DFT results

compound & system & theory & fluorine-hafnium distance in the transition-state geometry, for the bond that forms [Å] & titanium-oxygen distance in the transition-state geometry, for the bond that forms [Å] & Ti-F separation at the saddle point (bond broken in the reaction) [Å] & lower-bound estimate of the imaginary harmonic frequency at the transition state [cm-1] \\
\hline
bare m-HfO2(-111) surface & ligand transfer O* + TiF4 → O-TiF3* + F*, which hands F to a top Hf atom (originally bonded to 6 O), A = 1.31 nm² per surface cell & r2SCAN+rVV10 & 1.97 & 1.79 & 2.61 & 77 \\